DFT results

O_i in a-Ga-Zn-O (Ga:Zn = 5:1) (at a site where it rests at charge 0 as a peroxide ion, with O bonded to Ga at 1.90 Å, Ga at 2.23 Å, Zn at 2.36 Å, and O bonded to Ga at 1.96 Å, Ga at 2.08 Å) was studied in DD-PBE0 (remark: a learned potential made the glass; not checked against measurements, and a related check on crystals missed; a single hole may be bound too weakly; one site in one model), where its acceptor level (0/-) below Ec equals 2.00 eV, its double acceptor level (-/2-) below Ec equals 2.75 eV, its acceptor level (0/-) above Ev equals 2.95 eV and its double acceptor level (-/2-) above Ev equals 2.20 eV.

Within ωB97M-V//ωB97X-D3(BJ), the gas-phase fragmentation [Zn(NCO)]⁺ → Zn⁺ + NCO (remark: not checked against measurements) is found to have a ΔE_diss(0 K) of 2.44 eV.